Computed values

crystal & space group & theory & result \\
\hline
rhombohedral CsCl3 & R-3m & PET-OMat-S (machine-learned potential) & lowest zone-center optical phonon frequency (negative if imaginary) 38.39 cm⁻¹ \\
cubic Mg4La4Li3CdIn4 & P-43m & PBEsol & computed energy gap 0.00 eV \\
PbSiSb2 & P3m1 & rVV10 & electronic density of states near the Fermi level (within about 0.2 eV) 0.270 states/eV per atom; mean magnitude of the group velocity on the Fermi surface 6.912 10⁵ m/s \\
rhombohedral LuPo (lutetium polonide) & R-3m & optB86b-vdW+U+SOC & electronic density of states near the Fermi level (within about 0.4 eV) 0.626 states/eV per atom \\